According to MACE-MPA-0 (machine-learned potential), Cu2HgS5Sc2 in Cm, No. 8 has a polycrystalline shear modulus in the Voigt-Reuss-Hill approximation of 12.83 GPa, an isotropic Young's modulus in the Voigt–Reuss–Hill (VRH) scheme of 35.82 GPa, a Poisson's ratio (Hill) of 0.395, a polycrystalline longitudinal sound velocity of 4.173 km/s, a v$_{t}$ (polycrystal) of 1.736 km/s and a θ$_{D}$ from the mean sound velocity of 207.0 K.